First-principles data

disodium oxide (Fm-3m)
functional: DFT-HSE06
calculated E_g: 3.54 eV

stannous monofluorophosphate (P21/c)
functional: an optimally tuned hybrid with spin-orbit coupling
calculated E_g: 6.15 eV